| compound | symmetry | case | theory | remark | result |
|---|---|---|---|---|---|
| hexagonal Th$_3$CoNi$_2$In$_3$ | P$\bar{6}$2m, hexagonal | spin polarization neglected | r²SCAN | - | bulk modulus 104 GPa |
| orthorhombic LiEuGaS$_3$ | Cmcm, orthorhombic | - | r²SCAN | the magnetic order is undecided | net magnetic moment 1.17 μB per atom |
| monoclinic nickel metaborate | C2/c, monoclinic | - | r²SCAN | - | calculated least direct gap 2.94 eV |
| tetragonal Sr$_5$Cu$_2$F$_{12}$ | I4/mmm, tetragonal | - | r²SCAN+rVV10 | - | volume 15.7 Å³ per atom |
| trigonal gallium suboxide | P$\bar{3}$m1, trigonal | - | r²SCANh | - | calculated band gap 0.00 eV |
| tetragonal Fe$_3$CoAs$_2$ | P4mm, tetragonal | - | r²SCAN | - | largest atomic moment 2.91 μB; magnetisation 0.00 T; size of the spin polarisation at Fermi level 0.0 %; lead of parallel spins over the best other order -14 meV per magnetic atom |
| orthorhombic Na$_2$CoO$_3$ | Cmc2$_1$, orthorhombic | - | a study of an altermagnet's splitting in HSE06 (with r²SCAN's k-mesh correction) | from a coarse k-mesh | mean altermagnetic splitting in HSE06 0.029 eV |
| Ti4VN5 | I4/mmm | no spin | r²SCAN | - | volume 9.3 Å³ per atom |
| tetragonal Ti$_4$Nb$_{13}$ | I4/m, tetragonal | - | r²SCAN | - | volume 17.8 Å³ per atom |
| tetragonal Co$_2$IrPd$_2$ | I4/mmm, tetragonal | - | r²SCAN | - | net magnetic moment 1.16 μB per atom |
| MgCoGe | Imma | - | r²SCAN | - | volume 14.4 Å³ per atom |
| triclinic SeOBrCl$_3$ | P1, triclinic | - | HSE06 | - | calculated band gap 3.26 eV |